DFT results

compound & space group & case & theory & result & measured \\
\hline
rhodium dioxide & P4$_{2}$/mnm, #136 & wavelength: 633, thickness: 200 & DFT (PBEsol) & lowest plasma energy ħω_p over all polarisations 3.36 eV; ratio of the two largest principal plasma energies (smaller/larger) 1; power reflection coefficient at 633 nm 28 %; −ε′/ε″ (633 nm) 0.00; CIELAB lightness 66; a* -8 & - \\
stannous fluoride & P42$_{1}$2, #90 & - & DFT (r2SCAN) & calculated density 4.16 g/cc; crystal binding energy relative to isolated atoms 4.00 eV atom⁻¹ & SnF2 (C2/c): cohesive energy 3.81 eV per atom (heats of formation); SnF2 (monoclinic, C2/c): density 4.85 g/cm³ \\
Cd$_{2}$S$_{4}$Si & I$\bar{4}$2m, #121 & - & r2SCAN, averaged at 300 K & mean hole effective mass m$_{h}$* 0.94 mₑ & - \\
Ba$_{2}$Nb$_{5}$O$_{9}$ & P4/mmm, #123 & - & DFT (r2SCAN) & E$_{form}$ -2.82 eV atom⁻¹ & - \\
Ba2NF & P-3m1 & - & hybrid DFT (HSE06) & calculated smallest direct band-gap energy E$_{g}$,dir 2.56 eV & - \\
CuH$_{2}$Rh & P4/mmm, #123 & - & DFT (r2SCAN) & V/N 7.6 Å³/atom & - \\
CaGaSi & P6$_{3}$/mmc, #194 & - & r2SCAN, for the best-conducting or the mean polarisation & interband onset energy (interband ε₂ = 1, best-conducting or average polarisation) 0.70 eV & - \\
wurtzite-stannite CdCu$_{2}$Se$_{4}$Si & - & - & r2SCAN, of the electrons alone, at long wavelengths & double refraction 0.076; refractive index n 2.853 & - \\
MgNiSiZn & P6$_{3}$mc, #186 & - & phonons alone in r2SCAN, at 300 K & electron λ$_{mfp}$ (300 K, r2SCAN) 11.7 nm & - \\
As$_{2}$Au$_{3}$K$_{3}$ & R$\bar{3}$m, #166 & - & DFT (r2SCAN) & calculated E$_{gap}$ 1.30 eV & - \\
CaCl$_{6}$Ra$_{2}$ & Immm, #71 & - & DFT (r2SCAN) & high-frequency relative permittivity 2.83 & - \\
Na2Be3Al2F14 & P21 & - & HSE06, on the structure from r2SCAN+rVV10, of the electrons alone, at long wavelengths & n$_{HSE06}$ 1.302; HSE06-calculated refractive-index anisotropy Δn 0.011 & - \\